Crystal	System	Method	Remark	Result
RuAl(110) bearing 4.0 F per nm² on the terrace	etch step *RuF + *F → RuF2(g) (the Ru is an adatom, and takes F from the terrace), 1.00 nm² supercell	r²SCAN+rVV10	not checked against measurements; its electronic state is in doubt; r2SCAN+rVV10's magnetism here may be an artefact	reverse barrier height referenced to the adsorbed products 0.09 eV
SiO2 on Si0.5Ge0.5(001) strained to Si	Si dangling bond (backed by two Si and one Ge, a centre of the Pb family) near the interface, 0.9 Å into the Si0.5Ge0.5 from interface 1, total charge 0, reaction: Si-H + HF → Si-F + H2	RPBE	one path at one site in one model; the products have a lower arrangement; not checked against measurements	activation energy for the reverse reaction, E$_a$,r 1.80 eV; reaction energy ΔE$_r$ (E$_{FS}$ − E$_{IS}$) -0.40 eV
bare wurtzite ZnO(10-10)	reaction Hf(NMe2)4 → Hf(NMe2)3* + NMe2* (dissociative adsorption), 1.34 nm² cell	RPBE//r²SCAN+rVV10	r2SCAN+rVV10 missed its lab check on barriers; a higher saddle may lie on the way; crowded by its periodic images; the saddle covers only a later part of the step; the saddle covers only part of the step	backward reaction barrier 0.23 eV
zinc blende ZnS(110), unpassivated	etch step *SH + *SH → *S + H2S(g) (H2S forming from SH and a neighbouring SH; once the site has reacted with 2 HCl), 1.22 nm² supercell	r²SCAN+rVV10	not checked against measurements; a higher saddle may lie on the way; a spin crossing wasn't calculated; other bonds change too; the initial surface may have a lower form; the path doesn't form the gaseous product; the saddle covers only a later part of the step; the saddle covers only part of the step	reverse barrier height referenced to the adsorbed products 0.87 eV
normal Si-Si bond near the interface between SiO$_2$ and Si$_{0.75}$Ge$_{0.25}$(001) strained to the Si lattice constant	1.6 Å into the Si0.75Ge0.25 from interface 1, total charge 0, reaction: Si-Si + H2S → Si-SH + H-Si	r²SCAN+rVV10	one path at one site in one model; an end point may not be fully relaxed; more than one step, with one saddle converged; the products have a lower arrangement; not checked against measurements	activation energy for the reverse reaction, E$_a$,r 0.98 eV
(000$\bar{1}$) face of 4H-SiC with one hydrogen atom bonded to every surface carbon atom	etch step (*Si)CH3 + *Si-H → *Si-*Si + CH4(g) (CH4 leaving, with a neighbour's H; once the site has reacted with 2 H2), cell area 0.98 nm²	HSE06-D3(BJ)//r²SCAN+rVV10	r2SCAN+rVV10 missed its lab check on barriers; may include the relief of strain in an etched pit; on the hexagonally stacked one of this polytype's two terraces; other bonds change too	reverse activation barrier with respect to the adsorbed final state 2.35 eV
fivefold site of ScF$_3$(100)	ligand transfer F* + BBr3 → Br* + BFBr2, which hands Br to a top Sc atom (originally bonded to 5 F), 1.62 nm² supercell	RPBE//r²SCAN+rVV10	r2SCAN+rVV10 missed its lab check on barriers; a higher saddle may lie on the way; a lower path may exist; the saddle covers only a later part of the step; the saddle covers only part of the step	reverse barrier height referenced to the adsorbed products 0.79 eV
α-cristobalite SiO$_2$(101) with a single-silanol density of 4.9 nm⁻²	reaction O-AlMe(OiPr)* + NH2 → O-AlMe(OCMe2)* + NH3 (hydrogen abstraction by a radical; following O-H* + AlMe2(OiPr) → O-AlMe(OiPr)* + CH4; the grafted Al is bonded to one O and one OH of the surface), cell area 1.63 nm²	r²SCAN+rVV10	not checked against measurements; depends by tenths of an eV on whether the radical is hydrogen-bonded; depends on whether the radical takes a hydrogen bond; other bonds change too; the saddle may be that of another motion	reverse activation barrier E$_a$,r with respect to the adsorbed products 1.10 eV; effective activation barrier E$_{eff}$ (maximum height of any state above any preceding state, desorption included) 1.15 eV
H-covered Si(001)-(2×1) with unrebonded SB step edges, apart from the reacting sites	reaction GaCl3(g) → GaCl2* + Cl* (dissociative adsorption) at two neighbouring atoms of a step's edge (bare Si and bare Si), 4.73 nm² supercell	RPBE//r²SCAN+rVV10	r2SCAN+rVV10 missed its lab check on barriers; a barrierless path may exist; a higher saddle may lie on the way; a spin crossing wasn't calculated; the saddle covers only a later part of the step; the saddle covers only part of the step	backward reaction barrier 0.40 eV
a Si dangling bond (backed by two Si and one O) near the interface of HfO2 on Si(001)	0.4 Å into the Si from interface 1, the upper (001) face of Si against HfO2, total charge 0, reaction: Si-H → bare Si + H in a nearby bond	RPBE	one path at one site in one model; the products have a lower arrangement; the same calculation in HSE06 missed its lab check	activation energy for the reverse reaction, E$_a$,r 0.07 eV; reaction energy ΔE$_r$ (E$_{FS}$ − E$_{IS}$) 2.50 eV
hydroxylated monoclinic HfO2(-111), with 2.3 terminal OH and 2.3 bridging OH per nm²	reaction O-SiH2(NHtBu)* + H2O → O-SiH2(OH)* + tBuNH2 (co-reactant's ligand exchange; following O-H* + SiH2(NHtBu)2 → O-SiH2(NHtBu)* + tBuNH2; the grafted Si is bonded to two O of the surface), 1.31 nm² cell	r²SCAN+rVV10	this method missed its lab check on barriers; a higher saddle may lie on the way; other bonds change too; the barrier may be largely the molecule's release from another site	E$_b$,rev referenced to the adsorbed products 1.72 eV
Ga dangling bond with two As and one O back-bond near the Al$_2$O$_3$/Ga-terminated GaAs(001) interface	0.8 Å into the GaAs from interface 1, the upper cation-terminated (001) face of GaAs against Al2O3, total charge 0, reaction: among the atoms of Ga-H + H′2, a step that breaks Al-H and H-H and forms Ga-H and H-H	HISS	one path at one site in one model; a more direct path may be much lower; a doubtful saddle; no saddle lies above both ends; not checked against measurements	activation energy for the reverse reaction, E$_a$,r 1.03 eV
near-interface Ga dangling bond backed by three As, HfO$_2$ on GaAs(110)	1.0 Å into the GaAs from interface 1, the upper (110) face of GaAs against HfO2, total charge 0, reaction: Ga• + H2O → Ga-OH + H	HISS	one path at one site in one model; the released atom ends up bonded, not free; may include a change elsewhere in the stack; not checked against measurements	activation energy for the reverse reaction, E$_a$,r 1.26 eV
a regular Si-O bond near the interface of SiO2 on the polar faces of Al0.25Ga0.75N	1.6 Å into the amorphous SiO2 from interface 1, the metal face, (0001), of Al0.25Ga0.75N against SiO2, total charge 0, reaction: Si-O + H2O → Si-OH + H-O	HSE06	one path at one site in one model; may include a change elsewhere in the stack; not checked against measurements	activation energy for the reverse reaction, E$_a$,r 3.06 eV
near-interface Si dangling bond backbonded to 2 Si + 1 O, SiO$_2$ on Si(001), model 3	0.7 Å into the Si from interface 2, total charge 0, reaction: Si• + H2O → Si-OH + H	r2SCAN	one path at one site in one model; the bonds that change differ from those named; the released atom ends up bonded, not free; only one step of a longer route, starting from an intermediate; not checked against measurements	activation energy for the reverse reaction, E$_a$,r 0.92 eV
bare monoclinic ZrO2(001)	etch step *OH + *OH → *O + H2O(g) (H2O forming from OH and a neighbouring OH; once the site has reacted with 2 HBr), 1.07 nm² cell	HSE06-D3(BJ)//r²SCAN+rVV10	not checked against measurements; a higher saddle may lie on the way; the initial surface may have a lower form; the product is barely a minimum; the saddle covers only a later part of the step; the saddle covers only part of the step; the surface is metastable, as it has a lower form	reverse barrier height referenced to the adsorbed products 0.01 eV
(110)-oriented RuO$_2$ with a clean surface	etch step CF4(g) → CF3 (on 1 Ru) + F (on 1 Ru), where the CF3 is held only through its F, with no bond from its C to the surface (CF4 breaking its C-F bond), 1.18 nm² supercell	RPBE//r²SCAN+rVV10	not checked against measurements; a far lower form of the product probably exists; its electronic state is in doubt; r2SCAN+rVV10's magnetism here may be an artefact	backward reaction barrier 0.06 eV
•Si≡N3 defect near the interface of Si$_3$N$_4$ on polar-face Al$_{0.25}$Ga$_{0.75}$N	5.1 Å into the amorphous Si3N4 from interface 2, the N face, (000-1), of Al0.25Ga0.75N against Si3N4, total charge 0, reaction: Si• + NH3 → Si-NH2 + H	HISS	one path at one site in one model; the bonds that change differ from those named; an end point may not be fully relaxed; not checked against measurements	activation energy for the reverse reaction, E$_a$,r 0.38 eV
carbon dangling bond back-bonded to three silicon atoms near the interface of SiO$_2$ on the polar basal faces of 4H-SiC (model #3)	0.8 Å into the 4H-SiC from interface 2, the C face, (000-1), of 4H-SiC against SiO2, total charge 0, reaction: C-H → bare C + H on a nearby anion	RPBE	one path at one site in one model; the end is hardly a minimum; the same calculation in HSE06 missed its lab check	activation energy for the reverse reaction, E$_a$,r 0.04 eV; reaction energy ΔE$_r$ (E$_{FS}$ − E$_{IS}$) 2.83 eV
O3≡Ge• dangling bond near the GeO$_2$/Ge(001) interface	3.7 Å into the amorphous GeO2 from interface 2, total charge 0, reaction: Ge-H + HCl → Ge-Cl + H2	HISS	one path at one site in one model; not checked against measurements	activation energy for the reverse reaction, E$_a$,r 2.31 eV
otherwise H-covered Ge(001)-2×1	reaction Si3H8(g) → Si2H5* + SiH3* (dissociative adsorption; Si2H5 goes to the Ge atom and SiH3 to the Sn atom) at the two atoms of one dimer (bare Ge and bare Sn), 2.56 nm² cell	r²SCAN+rVV10	this method missed its lab check on barriers; one fragment hasn't reached its own site; other bonds change too	backward reaction barrier 0.30 eV
an O vacancy near the interface of SiO2 on relaxed Si0.25Ge0.75(001)	0.1 Å into the Si0.25Ge0.75 from interface 1, total charge 0, reaction: Si-Si + H2 → Si-H + H-Si	HSE06	one path at one site in one model; may include a change elsewhere in the stack; not checked against measurements	activation energy for the reverse reaction, E$_a$,r 2.09 eV
β-Si3N4(0001) with 6.0 NH2 and 6.0 NH per nm²	etch step (*N)2(*NH)Ti(NH2) + HF(g) + H2O(g) → (*N)2(*NH)TiF + H2O(g) + NH3(g) (HF replacing NH2, with H2O as the proton's relay; Ti in place of the reacting Si atom), 1.50 nm² cell	HSE06-D3(BJ)//r²SCAN+rVV10	r2SCAN+rVV10 missed its lab check on barriers; a higher saddle may lie on the way	reverse activation barrier with respect to the adsorbed final state 0.83 eV
clean Si$_{0.5}$Ge$_{0.5}$(001)-(2×1), coherently strained to the Si lattice constant (−2.0%)	reaction BH3(g) → BH2* + H* (dissociative adsorption; BH2 goes to the Ge atom and H to the Si atom) at the two atoms of one dimer (bare Si and bare Ge), 2.36 nm² supercell	rev-vdW-DF2//r²SCAN+rVV10	r2SCAN+rVV10 missed its lab check on barriers; one random arrangement of the alloy; other bonds change too	backward reaction barrier 0.24 eV
bromine-passivated Ge(100)-2×1 surface with one bromine atom on each dimer atom	etch step (*Ge)GeBr3 + HBr(g) → *GeH + GeBr4(g) (HBr breaking the last Ge-Ge back bond; once the site has reacted with 2 HBr), cell area 1.28 nm²	RPBE//r²SCAN+rVV10	r2SCAN+rVV10 missed its lab check on barriers; a barrierless path may exist; a higher saddle may lie on the way; includes the strain of a crowded layer; may include the relief of strain in an etched pit; the saddle covers only a later part of the step; the saddle covers only part of the step	reverse activation barrier with respect to the adsorbed final state 1.99 eV
As dangling bond (backed by one Al, one Ga and one In) near the interface of Al$_2$O$_3$ on As-terminated In$_{0.5}$Ga$_{0.5}$As(001)	1.0 Å into the In0.5Ga0.5As from interface 2, the lower As-terminated (001) face of In0.5Ga0.5As against Al2O3, total charge 0, reaction: As• + H2O → As-OH + H	r2SCAN	one path at one site in one model; a route with other bond changes is lower; the released atom ends up bonded, not free; an end point may not be fully relaxed; the climb out of an intermediate well exceeds this barrier; more than one step, with one saddle converged; HSE06 and r2SCAN have different tops; not checked against measurements	activation energy for the reverse reaction, E$_a$,r 0.76 eV
near-interface V_S, amorphous HfO$_2$ on 1L WS$_2$	1.5 Å into the monolayer WS2 from interface 2, total charge +1, reaction: H in the S vacancy → the vacancy + H on a nearby anion	r²SCAN+rVV10	one path at one site in one model; the products have a lower arrangement; not checked against measurements	activation energy for the reverse reaction, E$_a$,r 2.39 eV; reaction energy ΔE$_r$ (E$_{FS}$ − E$_{IS}$) -0.53 eV
Ru(10$\bar{1}$0) + 1.1 Cl nm⁻² (terrace)	etch step *RuOCl2 + *Cl → RuOCl3(g) (the Ru is an adatom, and takes Cl from the terrace), 0.92 nm² supercell	r²SCAN+rVV10	not checked against measurements; its electronic state is in doubt; r2SCAN+rVV10's magnetism here may be an artefact	reverse barrier height referenced to the adsorbed products 0.15 eV
β-PbF2(111)	ligand transfer F* + Si(CH3)4 → CH3* + SiF(CH3)3, which hands CH3 to a top Pb atom (originally bonded to 7 F), 1.35 nm² cell	HSE06-D3(BJ)//r²SCAN+rVV10	r2SCAN+rVV10 missed its lab check on barriers; a lower path may exist; a surface atom is also pulled from its site; may include a rearrangement of the surface	reverse barrier height referenced to the adsorbed products 1.25 eV
bare GaP(110)	etch step *GaCl + Cl2(g) → *GaCl-Cl + Cl (on 1 P), where Cl is shared with Ga (Cl2 splitting its Cl-Cl bond; once the site has reacted with 1 Cl2), 1.25 nm² cell	rev-vdW-DF2//r²SCAN+rVV10	not checked against measurements; a barrierless path may exist; a higher saddle may lie on the way; a lower path may exist; the molecule first splits at other atoms; the saddle covers only a later part of the step; the saddle covers only part of the step	ΔE‡_rev 0.12 eV
(110) face of GaAs with no preadsorbed species	etch step *GaF + HF(g) → *GaF-F + H (on 1 As) (HF splitting its H-F bond; once the site has reacted with 1 HF), cell area 1.35 nm²	RPBE//r²SCAN+rVV10	not checked against measurements; a higher saddle may lie on the way; other bonds change too; the product isn't quite the equation's; the saddle covers only a later part of the step; the saddle covers only part of the step	ΔE‡_rev 0.54 eV
In-centred dangling bond with As₂O₂ back-bonding near the In-terminated InAs(001)/Al$_2$O$_3$ interface	1.0 Å into the InAs from interface 1, the upper cation-terminated (001) face of InAs against Al2O3, total charge 0, reaction: In• + HF → In-F + H	r²SCAN+rVV10	one path at one site in one model; the released atom ends up bonded, not free; an end point may not be fully relaxed; may include a change elsewhere in the stack; a carrier stays in the bands, so the reacting atoms have another charge; not checked against measurements	activation energy for the reverse reaction, E$_a$,r 0.33 eV